Calculated properties

Calculations on gaseous W(O)Et4⁺ (doublet, rearranged, cation of: tetraethyloxotungsten) with ωB97X-D3(BJ) yield a Hirshfeld charge of the tungsten atom of 0.70 e, a Hirshfeld charge of the oxygen atom of -0.24 e, a net Hirshfeld spin population at the W site of 0.85 and a net Hirshfeld spin population at the O site of -0.03.